Computed values

formula	symmetry	system	method	result
Ge3Si	R3m	neutral Si interstitial, 28-atom cell	PBEsol	calculated widest gap near the Fermi level 0.241 eV; calculated gap between filled and empty levels 0.000 eV
alpha-OSn	P4/nmm	2D slab, 3 layers thick	PBE+D3(BJ)	cleavage energy 0.6 J/m2